Calculations on a C atom (in C9H9O3Ru; bonded to 2 H, C and Ru; C-C 1.42 Å, C-Ru 2.25 Å) of the adsorbed product of the step Ru(dmbd)(CO)3 → C9H9O3Ru* + H* (Ru(dmbd)(CO)3 dissociates at a C-H bond of one of the diene's methyls; dmbd = 2,3-dimethylbutadiene) on (2×2)-O/Ru(0001) (0.25 ML, hcp hollow) (θ = 0.99 nm⁻²) with RPBE ΔSCF on r2SCAN+rVV10 geometries (remark: its lab check passed, but had no case like this; the product may have lower forms) yield a core-level C 1s binding energy (from the Fermi level, calibrated to one measured line) of 284.37 eV.
With r2SCAN ΔSCF on r2SCAN+rVV10 geometries, we obtain for a C atom (in C4H10Al; bonded to 3 H and C; one of 2 alike) of reacted AlEt3 (split into C4H10Al (on O) and C2H5 (on Mo)) on p(2×1)-O/Mo(110) (0.5 ML, threefold hollow) (θ = 0.89 nm⁻²) (remark: its lab check passed, but had no case like this; other products may be lower) a core-level C 1s binding energy (from the Fermi level, calibrated to one measured line) of 284.22 eV.
With RPBE ΔSCF on r2SCAN+rVV10 geometries, we obtain for a C atom (bonded to 3 H and C; one of 2 alike) of intact adsorbed acetone on bare RuAl (110) substrate (θ = 1.00 nm⁻²) (remark: its lab check passed, but had no case like this) a core-level C 1s binding energy (from the Fermi level, calibrated to one measured line) of 284.54 eV.
Calculations on a C atom (in C5H7O2; bonded to 3 H and C; C-C 1.49 Å) of reacted acetylacetone (enol) (split into C5H7O2 (on Al and N) and H (on N)) on bare AlN(10-10) (coverage 1.08 per nm²) with HSE06 ΔSCF on r2SCAN+rVV10 geometries (remark: its lab check passed, but had no case like this; other products may be lower) yield a core-level C 1s binding energy (from the vacuum level of the adsorbate-free surface, calibrated to one measured line) of 289.52 eV.
With RPBE ΔSCF on r2SCAN+rVV10 geometries, we obtain for a C atom (bonded to H and 2 C, and to Ir of the surface; one of 4 alike) of intact adsorbed aniline on Ir(111), with a quarter layer of O in fcc hollows (2×2) (coverage 0.98 per nm²) (remark: its lab check passed, but had no case like this; a bond of the surface opens) a core-level C 1s binding energy (from the Fermi level, calibrated to one measured line) of 284.38 eV.
Calculations on a C atom (bonded to 3 H and C; one of 2 alike) of intact adsorbed acetylacetone (enol) on bare Cu(111) (coverage 1.14 per nm²) with PBEsol ΔSCF on r2SCAN+rVV10 geometries (remark: its lab check passed, but had no case like this) yield a core-level C 1s binding energy (from the Fermi level, calibrated to one measured line) of 284.86 eV.
With PBEsol ΔSCF on r2SCAN+rVV10 geometries, we obtain for a C atom (in C3H8ClOSi; bonded to 2 H and 2 C) of the adsorbed product of the step O-Si(nPr)Cl2* + H2O → O-Si(nPr)Cl(OH)* + HCl (earlier: Si(nPr)Cl3 binds at O-H and loses Cl as HCl) on α-cristobalite SiO2 (101) with silanol number αOH = 4.9 nm⁻² (single silanols) (θ = 0.61 nm⁻²) (remark: its lab check passed, but had no case like this; the product may have lower forms) a core-level C 1s binding energy (from the vacuum level of the adsorbate-free surface, calibrated to one measured line) of 290.30 eV.
With RPBE ΔSCF on r2SCAN+rVV10 geometries, we obtain for a C atom (bonded to H and C, and to Si and Co of the surface; one of 2 alike) of intact adsorbed C2H2 on Si-terminated bare CoSi2(111) surface (outermost trilayer Si-Co-Si) (θ = 0.91 nm⁻²) (remark: its lab check passed, but had no case like this) a core-level C 1s binding energy (from the Fermi level, calibrated to one measured line) of 283.39 eV.